Task: estimate the PET-OMat-S (machine-learned potential) result for Ba2Pd4PNSb2 (P4mm) (remark: doubtful: it relaxed to a cell whose proportions differ from the given one's by over 8%).
Answer: formation energy referenced to the P4mm phases of BaPd2PSb and BaPd2NSb 23.21 meV atom⁻¹